PET-OMAD-S (machine-learned potential) predicts that Si2CGe [#8] has an atomic volume of 15.0 Å^3/atom. HSE06 gives GeSi2 [#8] a calculated direct band gap of 1.097 eV. LDA predicts that GaAlN2 [#156] has a frequency of the lowest Γ-point optical mode (negative values denote imaginary frequencies) of 185.1 cm⁻¹. EAM (force field) gives W4Ni3 [#42] (remark: doubtful: it relaxed to a cell whose proportions differ from the given one's by over 8%) an atomic volume of 14.4 Å^3/atom. PBEsol gives In3O4Br [P4/mmm] (at 16 GPa) a cell parameter a of 3.705 Å, a lattice parameter c of 7.655 Å, a ρ of 7.717 g/cm3, a mean nearest-neighbour distance of 2.209 Å, a shortest Br–neighbor distance in the first coordination shell of 3.107 Å and a longest Br–neighbour distance in the first coordination sphere of 3.827 Å. RPBE gives B2 AuZn [#221] a νH of 0.418. optB88-vdW predicts that HgPNI2 [#38] (pressurized to 1 GPa) (remark: doubtful: the k-points may have missed a band edge, or a crossing of bands) has an average electron effective mass of 0.82 m_e. PBEsol+U gives HfZr2TiO8 [#3] (sheared by +1.5% between the [010] and [001] axes) an average electron effective mass of 0.81 m_e. PBE+D3(BJ) gives WMo2VTe8 [#6] ((001) biaxial strain, ε = -1.2%) a cell parameter a of 6.243 Å, a length of lattice vector b of 3.428 Å, a lattice parameter c of 13.23 Å, a ρ of 8.507 g/cm3, a mean nearest-neighbour distance of 2.710 Å and a shortest Te–neighbor distance in the first coordination shell of 2.658 Å. PBEsol gives YCu2GaO4 [#164] (cell parameters taken from ScCu2GaO4) a mean nearest-neighbour distance of 1.858 Å and a mean distance d_avg of the 6 nearest atoms from the Y site of 2.148 Å. LDA predicts that BaPbSn2O6 [I4mm] (remark: doubtful) has a harmonic mean of the directional hole effective masses of 1.193 m_e. PBE predicts that Hf4Zr2C3N3 [Cm] (-2.4% biaxial strain in the (010) plane) has a cell parameter a of 16.57 Å, a length of lattice vector b of 3.315 Å, a lattice parameter c of 5.528 Å, a ρ of 11.31 g/cm3, a mean nearest-neighbour distance of 2.237 Å and a shortest Zr–neighbor distance in the first coordination shell of 2.247 Å.